rocksalt magnesium monosulfide, [110]–[001] shear strain: +3%
functional: GW (G0W0 from PBE)
calculated minimum direct band gap: 5.069 eV

fcc calcium metal, ε_biax = +2% in the (111) plane, all other strains zero
functional: DFT (PBEsol)
c-axis resistivity–mean free path product: 12.62 10⁻¹⁶ Ω m²
ΔE vs. the undeformed cell: 4.178 meV/atom
⟨σ_∥⟩ (tension positive): 0.821 GPa